Simulation summary

A neutral nickel antisite on the platinum site (Ni_Pt) in La3Pt2NiIn3 [#157] (supercell of 27 atoms) was studied in rev-vdW-DF2, where its DOS near E_F (about ±0.4 eV) equals 0.696 states/eV per atom.

Within PBEsol, Ga4Se3Te3 [#8] (remark: doubtful) is found to have a direction-averaged hole mass m_h (harmonic mean) of 0.730 m_e.

O substituting for F in Hg3S2F2 [I213] (12.5% O) was studied in PBEsol, where its net spin magnetization integrated over the cell equals 1 Bohr magnetons and its largest atomic spin magnetic moment equals 0.456 Bohr magnetons.

Within r2SCAN, SrRh6SiAs3 [#187] is found to have a DOS near E_F (about ±0.4 eV) of 0.430 states/eV per atom.

Within rev-vdW-DF2, a ruthenium-for-niobium substitution (Ru_Nb) in 2H-NbS2 (1/8 substitution) is found to have a DOS near E_F (about ±0.4 eV) of 0.483 states/eV per atom.

Within PBEsol, a 2D form of NiCuS4 is found to have a DOS near E_F (about ±0.4 eV) of 0.408 states/eV per atom.

Within r2SCAN, an arsenic-for-tellurium substitution (As_Te) in Ag2In2S3Te [#5] (with 12.5% arsenic) (remark: doubtful) is found to have a calculated largest eigenvalue gap in the neighborhood of the Fermi level of 0.458 eV.

AlB2-type ZrB2 [#191] was studied in mBEEF, where its DOS near E_F (about ±0.4 eV) equals 0.102 states/eV per atom.

Within r2SCAN+SOC, the (11-20) surface of BaSc2S3 [#164] (film thickness 3.8 Å) is found to have a DOS near E_F (about ±0.2 eV) of 0.541 states/eV per atom.

Within HSE06, a neutral silicon vacancy (V_Si) in ScMnRuSi2 [#119] (25-atom cell, chemical potentials of the pure elements) (remark: doubtful: it includes the strain energy of another functional's geometry) is found to have a formation enthalpy of 2.96 eV.

Within HSE06, a neutral Hf-on-Sc antisite in ScHf2ZrN4 [P2/m] (32-atom cell) is found to have a DOS near E_F (about ±0.4 eV) of 0.249 states/eV per atom.

Within EV93, the (10-10) surface of Cd5ZnSe6 [#157] (film thickness 12.8 Å) is found to have an E_vac − E_CBM of 3.65 eV.